Computed values

With HSE, we obtain for TaHf2LuO8 (P2, monoclinic) a calculated energy gap of 5.93 eV.

With DD-r2SCANH with spin-orbit coupling, we obtain for rhombohedral sodium metaniobate (R3c, rhombohedral) a calculated energy gap of 5.11 eV. When NaNbO3 (Pbcm) is measured, the band gap is 3.48 eV.

Calculations on OsGe4P4 (P1) with r²SCAN yield a calculated energy gap of 1.31 eV.

Calculations on BeThO3 (Pm-3m) with DD-r2SCANH with spin-orbit coupling yield a calculated energy gap of 4.53 eV.

Calculations on barium indium tantalate (Fm-3m, cubic) with an optimally tuned hybrid with spin-orbit coupling yield a calculated energy gap of 6.45 eV.

With r2SCAN+U, we obtain for LuYb3CeO5 (R3m, rhombohedral) a calculated energy gap of 0.00 eV.

Calculations on molybdenum triselenide (Amm2, orthorhombic) with HSE yield a calculated energy gap of 0.23 eV.

With HSE, we obtain for BiCaO2I (Cmcm, orthorhombic) a calculated energy gap of 3.79 eV.